Compound & Space group & Case & Method & Remark & Result \\
\hline
Mg$_{4}$SiGe$_{3}$N$_{8}$ & P1 & - & MACE-MPA-0 (machine-learned potential) & - & lowest optical phonon frequency at Γ (imaginary shown as negative) 116.6 cm^-1 \\
TiYLu$_{2}$O$_{6}$ & R32 & - & SevenNet-l3i5+D3(BJ) (machine-learned potential) & - & lowest optical phonon frequency at Γ (imaginary shown as negative) -222.0 cm^-1 \\
RbK2Mn2F7 & I4/mmm & +1% biaxial strain in the (001) plane & MACE-MPA-0 (machine-learned potential) & not the ground state & lowest optical phonon frequency at Γ (imaginary shown as negative) 58.65 cm^-1 \\
LaFeSi & P4/nmm & +1% uniaxial strain along [110], other dimensions held & MACE-MPA-0 (machine-learned potential) & - & lowest optical phonon frequency at Γ (imaginary shown as negative) 81.63 cm^-1 \\
Al3AsP2 & P3m1 & - & PBEsol & - & lowest optical phonon frequency at Γ (imaginary shown as negative) 74.98 cm^-1; average electronic part of the relative permittivity 8.709; zero-frequency electronic refractive index (directional average) 2.951; Δn (n$_{e}$ − n$_{o}$) -0.003 \\
WPt & P4/mmm & -4.5% uniaxial strain along [110] & PBEsol & - & lowest optical phonon frequency at Γ (imaginary shown as negative) 89.22 cm^-1 \\
TiSi$_{4}$C$_{5}$ & R3m & - & PET-MAD-S 1.6 (machine-learned potential) & - & lowest optical phonon frequency at Γ (imaginary shown as negative) 121.8 cm^-1 \\
InBP$_{2}$ & P-4m2 & +3% biaxial strain in the (001) plane & PBE & - & lowest optical phonon frequency at Γ (imaginary shown as negative) 121.1 cm^-1 \\
cadmium chloride & - & 2D sheet & PBEsol & - & lowest optical phonon frequency at Γ (imaginary shown as negative) 132.5 cm^-1 \\
Al$_{2}$Cu & P-3m1 & -1% biaxial strain in the (0001) plane & r2SCAN & - & lowest optical phonon frequency at Γ (imaginary shown as negative) 162.4 cm^-1 \\
Hf$_{2}$ZrTiSi$_{4}$ & Pm & - & PET-MAD-S 1.6 (machine-learned potential) & - & lowest optical phonon frequency at Γ (imaginary shown as negative) 117.1 cm^-1 \\
RuNi2Cu & P-6m2 & - & PET-OMat-S (machine-learned potential) & - & lowest optical phonon frequency at Γ (imaginary shown as negative) 93.67 cm^-1 \\